Simulation summary

Q: What does DFT-r2SCAN give for an O atom (bonded to 2 In and 1 Ga at 1.82 to 2.14 Å) in amorphous 10:1:1 indium-gallium-zinc oxide (sample 7, generated by quenching, no defect introduced) (remark: such values missed their lab check; a learned potential made the glass)?
A: The quadrupole coupling C_Q of ¹⁷O is -5.11 MHz and the field-gradient asymmetry η is 0.67.

Task: estimate the LAK on r²SCAN geometries result for an O atom (bonded to 3 In and 1 Zn; 3.65 Å from the defect) at interstitial H (charge -1; as H on metal; nearest metals Zn at 1.7 Å, Zn at 1.9 Å, In at 2.3 Å, Ga at 2.4 Å and Zn at 3.1 Å) in amorphous In-Ga-Zn oxide (In:Ga:Zn = 5:1:3) (remark: such values missed their lab check; a learned potential made the glass; usually not the lowest form at this charge; the sign means little, as η is near 1).
Answer: quadrupole coupling C_Q of ¹⁷O 2.04 MHz